DFT results

With HSE06 on r2SCAN geometries, we obtain for diamond-structure Ge (Fd-3m) in which Te replaces 1.56% of the atoms (N_Te = 6.8×10²⁰ cm⁻³) (neutral dopants arranged periodically, fixed undoped r2SCAN cell, without spin-orbit interaction, E_c evaluated at L) (remark: not checked against measurements) a number of free electrons per dopant of 2.
With r2SCAN+rVV10, we obtain for an inhibitor layer of acetic acid (bound by AcOH → C2H3O* + O* + ½ H2) on bare Mo(110) (1.54 nm² cell, 0.7 molecules per nm²) (remark: the first product reacted further) a work function of 4.50 eV.
Calculations on the reactant complex (RC) for AlCl3 + HN(CH3)2 → Al(N(CH3)2)Cl2 + HCl (protolysis, gas phase) (calculated as a singlet) with PW6B95-D3(BJ)//ωB97X-D3(BJ) (remark: not checked against measurements) yield an enthalpy at 298 K relative to the separated reactants of -177.6 kJ/mol.
Calculations on aqueous [In(NO3)(OH)(H2O)4]⁺ (octahedral, singlet, ligand bound by 1 O; ligand, in any protonation state: nitrate) with ωB97M-V/SMD//B3LYP-D4 with no outer waters yield an intrinsic atomic orbital charge on In of 1.65 e, an intrinsic atomic orbital charge on the NO3 ligand of -0.71 e, a mean intrinsic atomic orbital charge per water ligand of 0.17 e, an intrinsic atomic orbital charge on the hydroxide ligand of -0.61 e and an intrinsic atomic orbital charge on the most positive H of 0.443 e.
Calculations on a melt-quenched Ta2N interlayer about 10 Å thick between bcc W(110) electrodes (average over 3 small realizations, bottom layer first, close-packed rows parallel) with r2SCAN + Landauer transport (remark: this method missed its lab check on sharp joins of pure metals; a learned potential made the glass; the film is partly ordered) yield a specific resistance of 4.07 fΩ m².
Calculations on the reaction SiO* → O* + Si* on Ni/Si-terminated NiSi(111) with rev-vdW-DF2 (remark: not checked against measurements) yield a reaction energy (each species adsorbed separately) of -0.16 eV.
With scalar-relativistic Hartree-Fock, we obtain for an isolated neutral K–V atom pair (lowest electronic state found, unrestricted calculation) (remark: unlike r2SCAN's) a net number of unpaired spins (2 Å apart) of 4 and a net number of unpaired spins (2.2 Å apart) of 4.
With r2SCAN+rVV10, we obtain for the reaction N-H* + PCl3 → N-PCl2* + HCl on amorphous Si3N4 film surface with NH2 and NH site densities of 4.3 and 4.3 nm⁻², respectively (A = 1.16 nm² per cell) (remark: not checked against measurements; its edge-sharing tetrahedra may be unusually reactive; one patch of a glass that a learned potential made; the adsorbed by-product has given its proton to another atom; the slab has a lower form) a reaction energy (from the separated reactants to the adsorbed products) of -2.02 eV and a desorption energy of the gaseous product of 1.32 eV.
Calculations on interstitial Mo in wurtzite ZnO (P63mc) (in the growth that favours it most, with chemical potentials relative to the elements of -0.07 eV for Mo) with r2SCAN with HSE06 band edges (remark: a lower state may be missing; not checked against measurements) yield a formation energy with Fermi level at valence band top (charge +2) of 0.62 eV.
With ωB97M(2)//PBE0-D3(BJ), we obtain for the gas-phase reaction [B(NH2)3]2 → 2 B(NH2)3 (remark: not checked against measurements; the dimer is a loose pair) a dissociation enthalpy at 298 K of 14.2 kJ/mol.
With r2SCAN+rVV10, we obtain for ZrBr4 on the (101) face of low-cristobalite SiO2 bearing 4.9 single silanol groups per nm² (molecularly adsorbed at 0.61 per nm²) a net Bader charge on the adsorbate of 0.00 e and a vacuum level shift on adsorption of 0.35 eV.
With rev-vdW-DF2//r2SCAN+rVV10, we obtain for the reaction In (second layer) + Ge (top layer) → In (top layer) + Ge (second layer) (direct exchange between the top two layers; the two bonded atoms swap places directly, with no adatom or vacancy to help) on clean Si(001)-2×1, with its top layer of Ge (2.36 nm² cell) (remark: not checked against measurements) an activation barrier of 0.65 eV and a reverse barrier of 1.30 eV.
Calculations on aqueous Si–H oxidation of SiF3-H with HO2⁻ as the oxidizing agent (with 3 extra water molecules treated explicitly, 1 mol L⁻¹ etchant, oxidation via a multistep mechanism) with PBE0-D3(BJ)/SMD//B3LYP-D4 (remark: this method missed its lab check) yield a Gibbs energy barrier at 25 °C (largest rise from the reactants or any minimum reached first, even off the path) of 64.5 kJ/mol and a log10 of the Eyring rate per bond in s⁻¹ (25 °C, 1 mol/L of etchant) of 1.5.
With DFT-PBEsol, we obtain for F at the Σ11 (113)[1-10] symmetric tilt grain boundary in fcc Rh (one solute atom per 0.84 nm²) (remark: only its sign in r2SCAN was checked against measurements) a Rice-Wang change in the work of separation per solute atom (negative if embrittling) (solute at its most stable site on either fracture surface) of -3.73 eV.
With rev-vdW-DF2, we obtain for W(110) with adsorbed H2 (remark: this method missed its lab check on binding energies) a harmonic free energy of adsorption at 10 Pa (200 °C) of 0.52 eV, a harmonic free energy of adsorption at 10 Pa (300 °C) of 0.71 eV and a harmonic free energy of adsorption at 10 Pa (400 °C) of 0.91 eV.
With rev-vdW-DF2//r2SCAN+rVV10, we obtain for the reaction Ru(EtCp)2 → Ru(EtCp)* + EtCp* (Ru(EtCp)2 = bis(ethylcyclopentadienyl)ruthenium) on a-HfO2 slab with 6.7 surface OH per nm² (A = 1.19 nm² per cell) (remark: r2SCAN+rVV10 missed its lab check on barriers; crowded by its periodic images; one patch of a glass that a learned potential made; the saddle may be that of another motion) an activation barrier (from the adsorbed state) of 3.31 eV.